Computed values

cubic scandium oxide (Ia-3, cubic), on the lattice of Y2O3 by PBEsol -> electron effective mass 1.70 m0
orthorhombic ordered W$_{0.75}$Mo$_{0.25}$SeTe (Pmm2, orthorhombic) by PBE+D3(BJ) -> electron effective mass 0.57 m0
SnSi2O6 (C2), at 16 GPa by AM05 -> electron effective mass 0.43 m0
tetragonal ordered Hf$_{0.75}$Zr$_{0.25}$O$_2$ (P-42m, tetragonal), -1% uniaxial strain along [001] by PBEsol -> electron effective mass 0.81 m0
cubic ordered BaZr$_{0.5}$Ti$_{0.5}$O$_3$ (Fm-3m, cubic), +1.5% biaxial strain in the (001) plane by PBEsol -> electron effective mass 0.61 m0
hexagonal ordered InGa$_{0.5}$Al$_{0.5}$S$_3$ (P-6m2, hexagonal) by rSCAN -> electron effective mass 0.15 m0
monoclinic ordered Mg$_{0.25}$Cd$_{0.25}$Zn$_{0.5}$O (Pm, monoclinic) by PBE -> electron effective mass 0.27 m0
rhombohedral NaICl$_2$ (R-3m, rhombohedral) by LDA -> electron effective mass 0.78 m0
trigonal ordered Cd$_{0.5}$Zn$_{0.5}$Te (P3m1, trigonal), -3% uniaxial strain along [11-20], other dimensions held by r2SCAN -> electron effective mass 0.10 m0
rhombohedral Ge$_2$O$_3$H$_2$ (R-3, rhombohedral) by rev-vdW-DF2 -> electron effective mass 1.06 m0
orthorhombic SnCdO$_2$ (Aem2, orthorhombic) by rev-vdW-DF2 -> electron effective mass 1.41 m0
Li2SnF6 (P-31m), -0.5% uniaxial strain along [11-20] by PBEsol -> electron effective mass 0.79 m0
Mg6ZnSe7 (R-3m) by PW91 -> electron effective mass 0.31 m0
B3 zinc oxide, +3.6% shear strain between [001] and [110] by r2SCAN -> electron effective mass 0.18 m0; vs experiment: unstrained ZnO (hexagonal (C6v), P63mc): electron mass 0.28 m_e (single crystal)
orthorhombic WGeO$_4$ (Pnna, orthorhombic), -0.5% biaxial strain in the (010) plane by PBE -> electron effective mass 2.22 m0
triclinic ordered W$_{0.5}$Mo$_{0.5}$Te$_{0.5}$Se$_{1.5}$ (P1, triclinic) by GLLB-SC (remark: doubtful) -> electron effective mass 0.61 m0
rhombohedral ordered Mg$_{0.25}$Cd$_{0.125}$Zn$_{0.625}$Se (R3m, rhombohedral), -3% biaxial strain in the (0001) plane by MS2 -> electron effective mass 0.13 m0
monoclinic MnSiCO (Cm, monoclinic), +1.5% biaxial strain in the (001) plane by PBE -> electron effective mass 1.61 m0
tetragonal barium titanate, +0.5% uniaxial strain along [100] by PBE -> electron effective mass 0.66 m0; vs experiment: unstrained BaTiO3 (P4mm): electron mass 6.5 m_e
rocksalt silver chloride, +0.75% uniaxial strain along [110] by PBEsol+D3 -> electron effective mass 0.25 m0; vs experiment: unstrained AgCl (Fm-3m): electron mass 0.43 m_e (polaron mass, cyclotron resonance)
boron nitride, sheet by PBEsol -> electron effective mass 0.93 m0
Sc2In2Al3N7 (R3m), -3% biaxial strain in the (0001) plane, other dimensions held by r2SCAN -> electron effective mass 0.55 m0
InScO3 (P3m1), +2.4% biaxial strain in the (11-20) plane by LDA -> electron effective mass 0.33 m0
Pt2SSe3, sheet by r2SCAN (remark: doubtful) -> electron effective mass 0.39 m0
monoclinic TaIrO$_4$ (P2$_1$/c, monoclinic), at 15 GPa by PBEsol (remark: doubtful: the gap is so narrow that the bands may be inverted) -> electron effective mass 0.99 m0
cubic germanium nitride (I-43d, cubic) by r2SCAN+rVV10 -> electron effective mass 0.21 m0
tetragonal CaCdHg$_6$S$_8$ (P-42m, tetragonal), at 4 GPa by PBEsol -> electron effective mass 0.06 m0
ordered MgI$_{0.5}$Br$_{1.5}$, sheet by GLLB-SC -> electron effective mass 0.35 m0
orthorhombic ordered Sn$_{2.25}$Ge$_{0.75}$O$_4$ (C222, orthorhombic) by SCAN -> electron effective mass 0.49 m0
Bi$_2$SeTe$_2$, sheet by MS2 -> electron effective mass 0.11 m0
tetragonal RbLaAu$_4$O$_8$ (I-4, tetragonal), -2.4% biaxial strain in the (001) plane by WC (remark: doubtful: the k-points may have missed a band edge, or a crossing of bands) -> electron effective mass 1.17 m0
rhombohedral ScSbSe$_2$Te (R3m, rhombohedral) by LDA -> electron effective mass 1.05 m0